First-principles data

According to harmonic transition-state theory on rev-vdW-DF2, splitting of SiH(CH₃)₃* into SiH(CH₃)₂* and CH₃* on the (0001) face of ruthenium with preadsorbed silicon at 11.8 × 10¹⁴ cm⁻² (slab area 1.02 × 10⁻¹⁴ cm² per cell) (remark: this method missed its lab check on clean surfaces' barriers; the surface itself rearranges; the layer rearranges into a lower form than its reference; the barrier may be too high, as the path starts above the reactants' lowest state; counts from the reactant's rearranged layer; the top may be too high, as its layer is in a higher form than the reactant's; may be too fast, as any rise to the separated fragments isn't counted) has a log10 of the forward rate constant in s⁻¹ at 200 °C of -2.6, a log10 of the forward rate constant in s⁻¹ at 300 °C of -0.2 and a log10 of the forward rate constant in s⁻¹ at 400 °C of 1.6.
At the harmonic transition-state theory on r2SCAN+rVV10//rev-vdW-DF2 level, NH₂N* → NHN* + H* on Mo(321) (remark: the same calculation in rev-vdW-DF2 missed its lab check on barriers) shows a log10 of the forward rate constant in s⁻¹ at 200 °C of 2.9, a log10 of the forward rate constant in s⁻¹ at 300 °C of 4.7, a log10 of the forward rate constant in s⁻¹ at 400 °C of 6.0 and a log10(k_rev/s⁻¹) at 300 °C, per site at unit coverages of -2.1.